[r²SCAN+SOC] tetragonal Ga12ZrSc3 (P4/mmm): N(E) within ~0.4 eV of EF = 0.341 states/eV per atom